Calculations on CaInGe (C2/m) with r²SCAN yield a formation energy of -0.5 eV/atom.
Calculations on K5AgO2Po (P4/mmm) with optB88-vdW yield a formation energy of -1.1 eV/atom.